Calculated properties

| compound | space group | method | remark | result |
|---|---|---|---|---|
| Li2Hf(CN2)3 | R-3c | r2SCANh | - | calculated band gap 3.79 eV |
| In2Te3Se2 | Cm | r2SCAN+rVV10 with independent particles and HSE06's gap, where absorption reaches 1 per μm | by direct transitions alone, 0.16 eV above the indirect gap | photon energy at which absorption reaches 1 per μm 2.04 eV |
| Mg4NiO5 | I4/mmm | r2SCAN+U | - | largest atomic moment 1.68 μB; magnetisation 0.00 T; lead of parallel spins over the best other order -87 meV per magnetic atom |
| TaOBr$_3$ | I4/mmm, No. 139 | r2SCAN | - | magnetic moment 0.00 μB/atom |